DFT results

| formula | space group | theory | V/N [Å^3/atom] |
|---|---|---|---|
| Fe7 Mn2 O17 Sr4 | P1, #1 | PBE+U | 13.1 |
| Ag1 Sn2 | I4/mmm, #139 | DFT (PBEsol) | 22.7 |